Simulation summary

We ran RPBE on diffusion of Mn along the Cu(111)–Ti(0001) coincidence boundary (4:3 surface unit cells, twist angle 30°, in-plane strain in Ti of -0.6% and -0.6%) (remark: the same calculation in r2SCAN missed its lab check; an idealized interface) and found that its energy of substitutional Mn above the most favourable Mn configuration there is 0.00 eV and its energy of the Mn_Cu–v_Cu pair above the most favourable Mn configuration there is 0.65 eV.